With rSCAN, we obtain for NbP (niobium monophosphide) (space group #194) (remark: doubtful) a DOS near EF (about ±0.2 eV) of 0.638 states/eV per atom.
With revPBE+D3(BJ), we obtain for Sb2PI (space group R-3m) (at 4.5 GPa) a DOS near EF (about ±0.2 eV) of 0.534 states/eV per atom and a mean Fermi speed of 8.165 10⁵ m/s.
Calculations on GeSi3C3Sn (space group P3m1) (+3% biaxial strain in the (0001) plane) with AM05 yield a DOS near EF (about ±0.2 eV) of 0.110 states/eV per atom.
With rVV10, we obtain for Mn3Co3Pt2 (space group #99) (-1% biaxial strain in the (001) plane) (remark: not the ground state) a DOS near EF (about ±0.2 eV) of 1.258 states/eV per atom, a spin polarization near EF of -23.30 % and a largest on-site spin moment of 3.245 Bohr magnetons.
Calculations on Co2AgCu2 (space group C2/m) (-1% uniaxial strain along [001]) with PBEsol yield a DOS near EF (about ±0.2 eV) of 0.963 states/eV per atom, a spin polarization near EF of -67.18 %, a largest on-site spin moment of 1.620 Bohr magnetons, an energy relative to the unstrained structure of 0.340 meV/atom and a uniaxial stress σ (positive in tension) of -0.617 GPa.
Calculations on MnCrTi2 (space group Fm-3m) with r2SCAN+rVV10 yield a DOS near EF (about ±0.2 eV) of 1.605 states/eV per atom and a mean Fermi speed of 3.322 10⁵ m/s.
Calculations on ZnSnN2 (space group Ima2) with PBEsol (remark: doubtful) yield a DOS near EF (about ±0.2 eV) of 0.041 states/eV per atom.
With rev-vdW-DF2, we obtain for CuSnO2 (space group Pm) a DOS near EF (about ±0.2 eV) of 0.301 states/eV per atom and a mean Fermi speed of 3.505 10⁵ m/s.
Calculations on ordered Ga0.5Al0.5 (space group #12) with LDA (remark: doubtful: the k-mesh, or the interpolation on it, may be too coarse) yield a DOS near EF (about ±0.2 eV) of 0.378 states/eV per atom.
With r²SCAN, we obtain for CoAg (space group #187) (-3.6% uniaxial strain along [11-20]) a DOS near EF (about ±0.2 eV) of 0.486 states/eV per atom, a mean Fermi speed of 5.690 10⁵ m/s, a spin polarization near EF of -48.29 % and a largest on-site spin moment of 1.929 Bohr magnetons.
Calculations on HfTa2NbC4 (space group #25) with PBEsol yield a DOS near EF (about ±0.2 eV) of 0.323 states/eV per atom.
Calculations on NiCoAl2 (space group #123) with PBE yield a DOS near EF (about ±0.2 eV) of 0.573 states/eV per atom and a mean Fermi speed of 3.726 10⁵ m/s.
Calculations on rock-salt LaTe (space group Fm-3m) (-0.75% biaxial strain in the (110) plane) with PBEsol yield a DOS near EF (about ±0.2 eV) of 0.670 states/eV per atom, a mean Fermi speed of 6.597 10⁵ m/s, an energy relative to the unstrained structure of 1.128 meV/atom and a direction-averaged in-plane stress σip (positive for tension) of -0.737 GPa.
Calculations on ordered Hf0.25Ti0.75Si (space group #6) (+1% biaxial strain in the (001) plane) with rSCAN yield a DOS near EF (about ±0.2 eV) of 0.271 states/eV per atom.
With PBEsol, we obtain for Ti6GaSn (space group #187) (remark: doubtful) a DOS near EF (about ±0.2 eV) of 0.786 states/eV per atom.
With TPSS, we obtain for Sr2HfRuO6 (space group #12) a DOS near EF (about ±0.2 eV) of 0.262 states/eV per atom, a spin polarization near EF of -99.75 % and a largest on-site spin moment of 1.404 Bohr magnetons.